Calculated properties

VPt12Au3 in P4/mmm, neutral O interstitial, 32-atom cell, from the pure elements
functional: LDA
remark: doubtful: it includes the strain energy of another functional's geometry
formation energy: 2.06 eV

ScCo4Au in F-43m, neutral Au-on-Co antisite, 24-atom cell, from the pure elements
functional: PBEsol
formation energy: 0.30 eV

SnCdAs2 in #115, neutral antisite Cd on the As sublattice, 32-atom supercell, referenced to the pure elements
functional: PBEsol
remark: doubtful
formation energy: 1.10 eV

ZnCdMgS3 in #8, neutral antisite Mg on the Cd sublattice, 36-atom supercell, referenced to the pure elements
functional: HSE06
remark: doubtful: it includes the strain energy of another functional's geometry
formation energy: -1.61 eV

WPt2Ge3 in Pmc21, neutral Ge vacancy (next to 2 Ge, 5 Pt and 1 W), 24-atom cell, from the pure elements
functional: PBEsol
formation energy: 2.58 eV

Hf5Ta2C7 in P-1, neutral C vacancy (next to 3 Hf and 3 Ta), 28-atom cell, from the pure elements
functional: PBEsol
remark: doubtful: it relaxed to a cell whose proportions differ from the given one's by over 8%
formation energy: 1.15 eV

Pt2Se3 in C2/m, neutral Pt vacancy (next to 6 Se), 30-atom cell, Se-rich
functional: r2SCAN-L
remark: doubtful: it includes the strain energy of another functional's geometry
formation energy: 2.10 eV

Mg2Zn5S7 in R3m, neutral S vacancy (site 3 of 7), 42-atom cell, from the pure elements
functional: r²SCAN
formation energy: 4.37 eV